Calculated properties

DFT (LDA) predicts that hcp Ar (P63/mmc) has a harmonic mean of the directional hole effective masses of 2.010 mₑ.
DFT-PBEsol gives tetragonal ordered Zr0.5Ti0.5PdCuAl (P-4m2) a mean atomic volume of 14.8 Å³/atom.
BLYP predicts that monoclinic MnRh2Ni6 (C2/m) has a magnetic moment per atom of 0.70 μ_B/atom.
DFT (r2SCAN) predicts that orthorhombic ordered Mg0.25Cd0.75S0.75Se0.25 (Fmm2) has an energy relative to the Pmmm ordering of -2.821 meV atom⁻¹.
rVV10 gives monoclinic C4OS5 (Pc) (at 2 GPa) a harmonic mean of the directional hole effective masses of 1.675 mₑ.
DFT-PBEsol gives tetragonal Ni3Sn (I4/mmm) an elastic stiffness coefficient c13 of 166.8 GPa, an elastic stiffness coefficient c33 of 241.7 GPa, an elastic stiffness coefficient c44 of 95.31 GPa, a VRH Poisson's ratio of 0.336, a v_L (polycrystal) of 5.368 km s⁻¹ and a v_t (polycrystal) of 2.666 km s⁻¹.
GW (G0W0@PBE) predicts that monoclinic PdSBr (C2/m) (+1.5% biaxial strain in the (001) plane) has a calculated lowest direct bandgap of 1.773 eV.
DFT (LDA) predicts that trigonal Mn6SSe4Te (P3m1) has a magnetic moment per atom of 2.43 μ_B/atom.
DFT-PBEsol gives orthorhombic CaLaGaPb (Amm2) a lowest optical-branch frequency at the BZ center (negative for an imaginary mode) of 67.56 cm⁻¹.
DFT (r2SCAN) gives tetragonal Pb2CdS3 (I4/mmm) (+1% biaxial strain in the (110) plane) a ΔE vs. the undeformed cell of 1.814 meV atom⁻¹ and an average in-plane stress (σ_xx + σ_yy)/2 (tensile > 0) of 1.119 GPa.
DFT-PBEsol gives monoclinic Ta3CoBi (P2_1/m) (remark: without LO-TO splitting) a highest Γ-point phonon frequency of 336 cm⁻¹.
r2SCAN+D3(BJ) gives cubic Ga (Fm-3m) a N(E) within ~0.2 eV of E_F of 0.362 states/eV per atom, a mean Fermi speed of 17.27 10⁵ m/s and an energy per atom referenced to the Pa-3 structure of -32.84 meV atom⁻¹.
DFT-PBEsol gives trigonal Co2Al2Si (P-3m1) a lowest optical-branch frequency at the BZ center (negative for an imaginary mode) of 229.4 cm⁻¹.
DFT (r2SCAN) predicts that orthorhombic CaHfN2 (Pmmn) has a ρ_calc of 6.535 g/cc, a mean distance to the closest neighbouring atom of 2.112 Å, a unit-cell parameter a of 3.923 Å, a b of 3.924 Å, a c-axis length of 8.140 Å and a mean bond length between the Hf site and its 5 nearest neighbours of 2.097 Å.
DFT (r2SCAN) predicts that monoclinic ordered Sc3As2Te0.5S0.5 (C2/m) (+1% uniaxial strain along [001]) has a calculated energy gap of 0.00 eV.
DFT (r2SCAN) gives Ca4Al2Ge2AsP (Pm) a ρ_calc of 3.191 g/cc, a mean distance to the closest neighbouring atom of 2.661 Å, a unit-cell parameter a of 6.606 Å, a b of 4.252 Å, a c-axis length of 8.644 Å and a cell angle beta (conventional cell) of 93.94 deg.